AlAgS2 (P3m1), +0.5% uniaxial strain along [11-20]
functional: B3PW91
calculated energy band gap: 3.1 eV
experiment: unstrained AlAgS2 (chalcopyrite, I-42d): band gap = 3.13 eV

Al3Te2Se2 (C2/m), +1.5% biaxial strain in the (100) plane
functional: HSE06
calculated energy band gap: 0.0 eV